Mg7HgO8 (space group Cmmm, No. 65) by WC -> conduction-band effective mass 0.31 m_0
Sn2Si3Ge3 (space group Pm), +2% uniaxial strain along [001], other dimensions held by ωB97X -> calculated minimum vertical band gap 4.835 eV
YPdHgGe2 (space group I-4m2, No. 119) by MACE-MPA-0 (machine-learned potential) -> lowest q = 0 optical phonon frequency ν_opt (minus sign if imaginary) 25.21 cm-1
YScInGa (space group F-43m, No. 216) by PBEsol -> D(E) averaged from about 0.2 eV below to about 0.2 eV above EF 0.518 states/eV per atom, Fermi velocity averaged over the Fermi surface 3.787 10⁵ m/s, G_VRH 25.14 GPa, E_VRH 67.44 GPa, elastic tensor component C11 81.48 GPa, elastic tensor component C12 65.38 GPa
InB4NP4 (space group R3m) by HSE06 -> V/N 12.4 A^3/atom
CdPb3Se2STe (space group Cm, No. 8) by PET-OMAD-S (machine-learned potential) -> G_VRH 9.67 GPa, E_VRH 25.85 GPa, polycrystalline Poisson's ratio ν (Hill average) 0.337, longitudinal sound velocity vl (polycrystalline) 2.332 km s⁻¹, polycrystalline shear wave velocity 1.158 km s⁻¹, Debye temperature from elastic constants 124.1 K
Ni9InSb2 (space group P-3m1, No. 164) by PBEsol+SOC (remark: doubtful: it includes the strain energy of another functional's geometry) -> mixing enthalpy with respect to Pm-3m Ni3In and Pm-3m Ni3Sb -34.24 meV atom⁻¹
Hf4AuGaN2 (space group P-6m2, No. 187) by PBEsol -> elastic tensor component C33 305.8 GPa, elastic tensor component C44 102.6 GPa, polycrystalline Poisson's ratio ν (Hill average) 0.272, longitudinal sound velocity vl (polycrystalline) 4.752 km s⁻¹, polycrystalline shear wave velocity 2.661 km s⁻¹, Debye temperature from elastic constants 354.8 K